Computed values

| Formula | Space group | Functional | Result |
|---|---|---|---|
| C<sub>17</sub>H<sub>14</sub>O<sub>2</sub> | Cc | DFT-HSE06 | computed smallest direct band-gap energy E<sub>g</sub>,dir 2.69 eV; bandgap calculated with spin–orbit coupling (SOC) 2.69 eV |
| t-lithium iron(III) oxide | Pna2<sub>1</sub> | r2SCAN+U | computed smallest direct band-gap energy E<sub>g</sub>,dir 3.63 eV |